MnGaSn, (001) film, about 12 Å thick by HISS (remark: doubtful) → workfunction 4.80 eV
WNb(001) surface (P4/nmm), thickness t = 19.4 Å by DFT-r2SCAN → electronic DOS in a window of about ±0.2 eV centered on the Fermi energy 0.888 states/eV per atom
U2PN2(10-11) surface (P-3m1), thickness t = 11.6 Å by DFT-PBEsol → total magnetic moment per atom 0.45 μ_B/atom
TiMnO4 (I-4m2) by DFT-r2SCAN → maximum spin magnetic moment on a single atom 2.828 μB